DFT results

ordered Sc0.8In0.2N [I4/m, no. 87] was studied in DFT-PBEsol, where its calculated band gap equals 0.9 eV.
RbAgF6 [R-3m, no. 166] (1.5 GPa) was studied in vdW-DF-cx, where its calculated band gap equals 1.1 eV.